Computed values

- Ba3MnGe2O8 in P-3m1: DFT (r2SCAN) highest spin moment of any atom 4.526 μ_B
- (100)-oriented NpAsTe surface in P4/nmm, 10.1 Å thick: DFT (PBEsol) (remark: doubtful: the result may have an error that comes from the set-up or the analysis) highest spin moment of any atom 3.603 μ_B